compound, theory, In-C distance (reacting bond in the first reactant) [Å], In-C Mayer bond order (reacting bond in the first reactant), Hirshfeld charge on the In in the first reactant [e], H-N distance (reacting bond in the second reactant) [Å], H-N Mayer bond order (reacting bond in the second reactant)
protolysis reaction In(CH3)3(g) + (CH3)3CNH2(g) → In((CH3)3CNH)(CH3)2(g) + CH4(g), ωB97X-D3(BJ), 2.15, 1.03, 0.60, 1.02, 0.99